linear response in r²SCAN gives hexagonal NaRh₃B₂ (space group P6/mmm) an electron-phonon coupling λ of 0.35. linear response in PBEsol gives tetragonal SrCoSn₃ (space group I4mm) an electron-phonon coupling λ of 0.31. linear response in r²SCAN predicts that cubic NaPdTe (space group F-43m) has an electron-phonon coupling λ of 0.55. linear response in PBEsol predicts that trigonal PdSb₅ (space group P-3m1) has an electron-phonon coupling λ of 0.99. linear response in PBEsol gives tetragonal RaPd₂As₂ (space group P4/mmm) an electron-phonon coupling λ of 0.41. linear response in PBEsol predicts that cubic MgRu₂Si (space group Fm-3m) has an electron-phonon coupling λ of 0.41. linear response in PBEsol gives LuAuGe (space group P63mc) an electron-phonon coupling λ of 0.16. linear response in PBEsol predicts that hexagonal RaAgAu (space group P6₃/mmc) has an electron-phonon coupling λ of 0.23. linear response in PBEsol predicts that tetragonal LaBe₂Si₂ (space group I4/mmm) has an electron-phonon coupling λ of 0.59. linear response in PBEsol gives rhombohedral NaLi₄ (space group R-3m) an electron-phonon coupling λ of 0.34. linear response in PBEsol predicts that tetragonal CaLaSb (space group I4/mmm) has an electron-phonon coupling λ of 0.24. linear response in PBEsol predicts that orthorhombic BaRhPbBi (space group Cmcm) has an electron-phonon coupling λ of 0.56. linear response in PBEsol gives rhombohedral Pb₂InSnTe₄ (space group R-3m) an electron-phonon coupling λ of 0.79. linear response in PBEsol predicts that tetragonal CoNiSi₄ (space group P4/mmm) has an electron-phonon coupling λ of 0.22. linear response in PBEsol gives hexagonal LaAgCd (space group P-62m) an electron-phonon coupling λ of 0.66. linear response in r²SCAN predicts that tetragonal Li₂Ti₃Ag₄Cd (space group P4/mmm) has an electron-phonon coupling λ of 0.47.